| formula | case | functional | d(C–C) at the defect [angstrom] |
|---|---|---|---|
| 4H-silicon carbide | P-C pair (P_C–C_i), polytype 4H, defect charge -1, local symmetry C1 | HSE06 at r2SCAN's lattice | 1.462 |